{"formula": "TiN(100) (clean surface)", "case": "reaction Ru(tmm)(CO)3 → Ru(tmm)(CO)2* + CO* (Ru(tmm)(CO)3 = tricarbonyl(trimethylenemethane)ruthenium) at a full inhibitor layer of isopropanol (bound by iPrOH → C3H7O* + ½ H2; 5.0 per nm²), lateral cell area 1.78 nm², under 10 Pa of gas", "xc": "transition-state theory on rev-vdW-DF2//r2SCAN+rVV10", "remark": "not checked against measurements; its electronic state is in doubt; the product can fall back, so it assumes a further step that takes 1 s; with estimated vibrations", "log10 of net reaction events per site per second at 150 °C, disregarding competing reactions": -26.6, "log10 of net reaction events per site per second at 250 °C, disregarding competing reactions": -22.2, "log10 of net reaction events per site per second at 350 °C, disregarding competing reactions": -20.5}
{"formula": "amorphous HfO2 with 6.7 OH per 100 Å² of surface", "case": "(cyclopentadienyl)indium adsorbed on a full inhibitor layer of (dimethylamino)trimethylsilane (bound by SiMe3(NMe2) + H* → SiC3H9* + C2H7N; 2.5 per nm²), less one molecule per cell,, 1.19 nm² surface unit cell", "xc": "transition-state theory on HSE06-D3(BJ)//r2SCAN+rVV10", "remark": "not checked against measurements; one patch of a glass that a learned potential made; with estimated vibrations", "Arrhenius activation energy E_a,des for desorption of the intact molecule, T = 250 °C [eV]": 0.80, "common logarithm of k_des in s⁻¹ for the molecularly adsorbed species leaving intact at 150 °C": 6.5, "common logarithm of k_des in s⁻¹ for the molecularly adsorbed species leaving intact at 250 °C": 8.4, "common logarithm of k_des in s⁻¹ for the molecularly adsorbed species leaving intact at 350 °C": 9.6}
{"formula": "bare Cu(110)", "case": "MoCl5 adsorbed on a full inhibitor layer of aniline (bound by aniline → C6H6N* + ½ H2; 3.7 per nm²), 1.08 nm² cell, gas at 10 Pa", "xc": "transition-state theory on optB88-vdW//r2SCAN+rVV10", "remark": "not checked against measurements; each molecule is taken to wait as the bound ion; it binds more strongly between the inhibitors; the adsorbed precursor is ionized, so this holds only at about one per cell; with estimated vibrations", "log10 θ_eq of the intact molecule at 400 °C, neglecting reactions": -3.2}
{"formula": "amorphous Al2O3 with a surface F density of 7.2 nm⁻²", "case": "reaction HfCl4 → HfCl3* + Cl*, lateral cell area 1.11 nm², under 10 Pa of gas", "xc": "transition-state theory on rev-vdW-DF2//r2SCAN+rVV10", "remark": "this method missed its lab check on sticking probabilities; an unconfirmed saddle; includes a rearrangement of the surface; one patch of a glass that a learned potential made; the slab has a lower form; with estimated vibrations", "Arrhenius parameter E_a for the rate constant from the adsorbed state at 250 °C [eV]": 0.19, "log10 k_fwd (k_fwd in s⁻¹, adsorbed reactant) at 250 °C": 11.6}
{"formula": "disordered RuO2 layer on Ru(0001), with 3.8 OH per nm² (a model of ruthenium's native oxide), carrying the product of MoCl5 → MoCl4* + Cl*", "case": "reaction MoCl4* + H2 → MoHCl3* + HCl, 1.57 nm² cell, gas at 10 Pa", "xc": "transition-state theory on r2SCAN+rVV10", "remark": "not checked against measurements; a lower path may exist; a structure isn't fully relaxed; its electronic state is in doubt; one patch of a glass that a learned potential made; the precursor's own reaction is doubtful", "Arrhenius parameter E_a for the rate constant from the adsorbed state at 250 °C [eV]": 1.09, "base-10 logarithm of the Arrhenius A factor for reaction from the adsorbed precursor state in s⁻¹ at 250 °C": 10.6, "log10 k_fwd (k_fwd in s⁻¹, adsorbed reactant) at 250 °C": 0.1, "log10(k_rev/s⁻¹) at 250 °C": 10.2, "base-10 logarithm of the reactive sticking coefficient, 250 °C": -14.1}
{"formula": "pristine W(110)", "case": "reaction Mo(cht)(CO)3 → C10H7MoO3* + H* (by C-H scission; Mo(cht)(CO)3 = tricarbonyl(cycloheptatriene)molybdenum) at a full inhibitor layer of aniline (bound by aniline → C6H6N* + ½ H2; 2.7 per nm²), lateral cell area 1.48 nm², under 10 Pa of gas", "xc": "transition-state theory on rev-vdW-DF2//r2SCAN+rVV10", "remark": "not checked against measurements; from a constrained structure, not a true saddle; with estimated vibrations", "log10 k_fwd (k_fwd in s⁻¹, adsorbed reactant) at 250 °C": -0.7}
{"formula": "amorphous SiO2 with 4.1 OH per nm²", "case": "reaction O-H* + SiH2I2 → O-SiH2I* + HI at a full inhibitor layer of (dimethylamino)trimethylsilane (bound by SiMe3(NMe2) + H* → SiC3H9* + C2H7N; 2.8 per nm²), less one molecule per cell,, 1.45 nm² cell, gas at 10 Pa", "xc": "transition-state theory on r2SCAN+rVV10", "remark": "not checked against measurements; from a constrained structure, not a true saddle; one patch of a glass that a learned potential made; the slab has a lower form; with estimated vibrations", "log10 of net reaction events per site per second at 250 °C, disregarding competing reactions": -5.5, "log10 of net reaction events per site per second at 400 °C, disregarding competing reactions": -4.5, "log10 of net reaction events per site per second at 550 °C, disregarding competing reactions": -3.8}
{"formula": "(2×2) oxygen-covered Ru(0001) surface (¼ ML in threefold hcp sites)", "case": "MoO2Cl2 adsorbed on a full inhibitor layer of aniline (bound by aniline → C6H6N* + ½ H2; 4.0 per nm²), less one molecule per cell,, 1.76 nm² surface unit cell", "xc": "transition-state theory on r2SCAN+rVV10", "remark": "not checked against measurements; with estimated vibrations", "Arrhenius activation energy E_a,des for desorption of the intact molecule, T = 400 °C [eV]": 1.96, "log10 of the pre-exponential factor for molecular desorption in s⁻¹ at 400 °C": 17.2, "common logarithm of k_des in s⁻¹ for the molecularly adsorbed species leaving intact at 250 °C": -1.7, "common logarithm of k_des in s⁻¹ for the molecularly adsorbed species leaving intact at 400 °C": 2.5, "common logarithm of k_des in s⁻¹ for the molecularly adsorbed species leaving intact at 550 °C": 5.2}